First-principles data

| formula | space group | method | result |
|---|---|---|---|
| K₂NaUCl₆ | Fm3̄m, cubic | PBEsol+U | maximum local spin moment 2.639 μB |
| LaGdH₂I₄ | C2/m, monoclinic | r2SCAN+D3(BJ) | theoretical band-gap energy 2.7 eV |